According to HSE06, a B–Al defect pair (B_{Si}–Al_{Si}) in sinoite (disilicon dinitride oxide) (most stable configuration of each charge state) (remark: the supercell may bias an open shell's anisotropy; its two charges lie on unlike sites or axes; not checked against measurements) has a CTL (0/-1) referenced to the valence band edge, cell volume changed hydrostatically by -1.5% of 0.968 eV, a CTL (0/-1) referenced to the valence band edge, cell volume changed hydrostatically by +1.5% of 0.929 eV, a defect level E(0/-1) − Ev, (001) biaxial strain of -2% of 1.065 eV, a defect level E(0/-1) − Ev, (001) biaxial strain of +2% of 0.910 eV, an ε(0/-1) − E_VBM under [100] uniaxial stress at -1% strain of 0.974 eV and an ε(0/-1) − E_VBM under [100] uniaxial stress at +1% strain of 0.916 eV.